Computed values

When Pb3ZnSe4 [P3m1] is calculated with revTPSS (remark: doubtful: it includes the strain energy of another functional's geometry), the enthalpy of formation is -0.4 eV per atom.
When V2NbMoO8 [Cmmm] is calculated with GGA-PBE (remark: doubtful: it includes the strain energy of another functional's geometry), the enthalpy of formation is -2.3 eV per atom.